First-principles data

Formula, Space group, Functional, Calculated HOMO-LUMO energy gap ΔEHL [eV]
V2Nb2Ta3N7, P3m1, HSE06 hybrid DFT, 0.000